amorphous In-Ga-O with In:Ga = 1:1, O atom (bonded to 1 In and 2 Ga; 3.30 Å from the defect) at an O vacancy (charge +2; the missing O was bonded to 4 In; nearest metals In at 2.1 Å, In at 2.2 Å, In at 2.5 Å, In at 2.7 Å and Ga at 3.7 Å)
functional: r2SCAN meta-GGA
remark: such values missed their lab check; a learned potential made the glass
oxygen-17 quadrupolar coupling C_Q: 6.33 MHz
η (EFG): 0.33

substitutional N at the O site in a-InGaZnO with In:Ga:Zn = 2:1:3, at an O site with original Zn–O bonds of 1.98 and 2.02 Å and In–O bonds of 2.07 and 2.23 Å
functional: HSE06 hybrid DFT
remark: a learned potential made the glass; not checked against measurements, and a related check on crystals missed; the RPA puts such levels lower in energy; one site in one model
transition level ε(+/−) measured down from the CBM: 0.95 eV